Calculated properties

Crystal	Symmetry	System	Method	Remark	Result
tetragonal FeAg7	I4/mmm	-	DFT (PBEsol)	-	volume per atom 16 Å^3/atom
stannite-type Cu2ZnSiTe4	-	+1.6% biaxial strain parallel to (001)	SevenNet-l3i5 (machine-learned potential)	-	volume per atom 27 Å^3/atom
tetragonal FePb4	P4/mcc	-	DFT (PBEsol)	-	spin polarisation of the electronic states near the Fermi level -19.77 %; ω_max(Γ) of the simulation cell 180.3 cm-1; highest spin moment of any atom 2.130 μ_B
orthorhombic TaTi2C	Cmmm	-	PBEsol+DMFT	-	largest local d moment surviving at long times in the paramagnet 0.100 μ_B; largest unscreened (instantaneous) d-shell local moment 1.583 μ_B; quasiparticle mass enhancement factor m*/m_b 1.108
monoclinic Ca3MoO6	C2/m	-	DFT (PBEsol)	doubtful	harmonic mean of the directional hole effective masses 4.154 m_0
orthorhombic Sn3Si6C	Imm2	-	r2SCAN meta-GGA	-	volume per atom 22 Å^3/atom
monoclinic Cu2HgSiSeTe3	Cm	-	DFT (PBEsol)	-	formation energy -0.1 eV per atom
Cr4CoGaS8	F-43m	-	BEEF-vdW	doubtful: it includes the strain energy of another functional's geometry	formation energy -0.7 eV per atom
rhombohedral Sc3FeSe6	R-3	-	DFT (PBEsol)	-	magnetic moment 0.3 μ_B/atom
monoclinic Zn3Sn2Se2Te3	C2/m	-	HISS	doubtful: it relaxed to a cell whose proportions differ from the given one's by over 8%	computed lowest direct bandgap 0.931 eV
Mo5Al2C2N	R-3m	at 10 GPa	r2SCAN meta-GGA	-	cell parameter a 2.937 Å; c 48.75 Å; mass per unit volume 7.818 g/cc; average nearest-neighbor distance 2.228 Å; smallest first-neighbour distance of molybdenum 2.070 Å; largest Mo–ligand distance in the first coordination shell 2.154 Å
monoclinic Ca3Zn2As4	C2/m	-	PET-OMat-S (machine-learned potential)	-	bulk modulus K 51 GPa